Computed values

formula; case; method; remark; C_Q (e²qQ/h) of ¹⁷O [MHz]
amorphous InGaZnO4 of low density (5.24 g/cm³); "O atom (bonded to 2 In and 2 Zn; 2.60 Å from the defect) at interstitial H (charge -1; as H on metal; nearest metals Ga at 1.6 Å, Zn at 2.4 Å, Zn at 2.4 Å, Zn at 2.8 Å and In at 3.0 Å)"; LAK on r2SCAN geometries; "such values missed their lab check; a learned potential made the glass; usually not the lowest form at this charge"; 1.52